{"compound": "VTaGe4", "space_group": "Pmc21, no. 26", "method": "rSCAN", "D(E) averaged from about 0.4 eV below to about 0.4 eV above EF [states/eV per atom]": 0.538}